| compound | symmetry | functional | bulk modulus B [GPa] |
|---|---|---|---|
| monoclinic Sr2AgZn | P21/m | DFT-r2SCAN | 28 |